First-principles data

crystal; case; functional; remark; result
a free-standing (001) film of 6 cation layers cut from polar orthorhombic (Pca21) Hf0.5Zr0.5O2; polar axis c, Hf and Zr in alternate planes, 1×2 cell, with 2 × (OH⁻ added on the positive face and H⁺ added on the negative face), doped with 1 Be for Hf and 1 O vacancy per 53 Å² cell, dopants in the outermost cation layer at the polarization's negative face; PBEsol on r2SCAN+rVV10 geometries; "not checked against measurements; includes a lasting rearrangement of the host"; energy of solution per Be ion, wurtzite BeO taken up, monoclinic HfO2 given off 0.049 eV per Be
a free-standing (100) film of 6 cation layers cut from polar orthorhombic (Pca21) ZrO2; polar axis c, 1×2 cell, bare, doped with 1 Be for Zr and 1 O vacancy per 51 Å² cell, dopants in the second cation layer; r2SCAN+rVV10; not checked against measurements; "energy of solution per Be ion, wurtzite BeO taken up, monoclinic ZrO2 given off 1.646 eV per Be; doping-induced change in the vacuum level difference (dopant-side surface minus opposite surface) 0.24 eV"